Calculated properties

r2SCAN+rVV10 on rescaled PBEsol geometries predicts that atomic Br_ads on the (0001) face of Ru (space group P6₃/mmc) (unreconstructed vicinal (011̄9) surface, close-packed A-type step (square microfacet), alternating A and B steps, average terrace width 10.5 Å, one Br per 8.1 Å of step length) (remark: this method missed its lab check) has an energetic preference for the best step site over the best terrace site (positive for accumulation at steps) of 0.20 eV, a ΔE_step per unit step length (Br, terrace → step) of -25 meV/Å, a log10 of the step-to-terrace site occupancy ratio (most stable site of each, dilute Boltzmann estimate at 25 °C) of 3.4, a log10 of the step-to-terrace site occupancy ratio (most stable site of each, dilute Boltzmann estimate at 200 °C) of 2.2 and a log10 of the step-to-terrace site occupancy ratio (most stable site of each, dilute Boltzmann estimate at 400 °C) of 1.5.